With PBEsol, we obtain for CsGeSbBr6 (P312) a G_VRH of 3.71 GPa, a Young's modulus (Voigt–Reuss–Hill average) of 10.09 GPa, an elastic modulus C11 of 20.40 GPa, an elastic modulus C12 of 12.47 GPa and an elastic modulus C13 of 9.24 GPa.